DFT results

When Al1 Hf4 Ni1 (101) (P4/mcc) (8.1 Å thin film) is calculated with LDA (remark: doubtful: it includes the strain energy of another functional's geometry), the surface energy is 2.2 J m⁻².

We ran HISS on Ag8 Sn3 (100) (C2/m) (4.5 Å thin film) (remark: doubtful: it includes the strain energy of another functional's geometry) and found that its surface energy is 0.8 J m⁻².

We ran PET-OMAD-S (machine-learned potential) on Al2 As4 B1 In1 (11-20) (R3m) (7.9 Å thin film) and found that its surface energy is 0.5 J m⁻².

We ran PBEsol on the (100) surface of V5Ga3 (I-4m2) (7.3 Å film) and found that its surface energy is 2.4 J m⁻².